First-principles data

[r2SCAN meta-GGA] orthorhombic Hf₂ZrN (space group Cmmm, orthorhombic): reflectivity at 450 nm = 51 %, reflectivity at 550 nm = 53 %, reflectivity at 633 nm = 56 %, reflectivity at 650 nm = 56 %
[r2SCAN meta-GGA] cubic CaIn₅O₈ (space group F4̄3m, cubic): reflectivity at 450 nm = 6 %, reflectivity at 550 nm = 3 %, reflectivity at 633 nm = 6 %, reflectivity at 650 nm = 8 %
[r2SCAN meta-GGA] triclinic MgNiZn₃ (space group P1, triclinic): reflectivity at 450 nm = 64 %, reflectivity at 550 nm = 60 %, reflectivity at 633 nm = 61 %, reflectivity at 650 nm = 61 %
[r2SCAN meta-GGA] monoclinic Ca₅Pt₂Sn₅ (space group C2/m, monoclinic): reflectivity at 450 nm = 50 %, reflectivity at 550 nm = 43 %, reflectivity at 633 nm = 38 %, reflectivity at 650 nm = 39 %
[r2SCAN meta-GGA] orthorhombic Ca₃Ni₂In₇ (space group Cmmm, orthorhombic): reflectivity at 450 nm = 58 %, reflectivity at 550 nm = 67 %, reflectivity at 633 nm = 72 %, reflectivity at 650 nm = 72 %
[r2SCAN meta-GGA] La2ZnIn3 (space group Fmmm): reflectivity at 450 nm = 48 %, reflectivity at 550 nm = 49 %, reflectivity at 633 nm = 56 %, reflectivity at 650 nm = 57 %
[r2SCAN meta-GGA] orthorhombic Mg₃GaAl (space group Immm, orthorhombic): reflectivity at 450 nm = 78 %, reflectivity at 550 nm = 77 %, reflectivity at 633 nm = 76 %, reflectivity at 650 nm = 76 %
[r2SCAN meta-GGA] tetragonal Fe₅Al₄ (space group I4/mmm, tetragonal): reflectivity at 450 nm = 51 %, reflectivity at 550 nm = 49 %, reflectivity at 633 nm = 53 %, reflectivity at 650 nm = 55 %